First-principles data

[DFT-r2SCAN] orthorhombic Fe-Sn compound Fe2Sn (Pnma): tin electric field gradient (Vzz) = 8.97 ×10²¹ V/m², η of the EFG at Sn = 0.37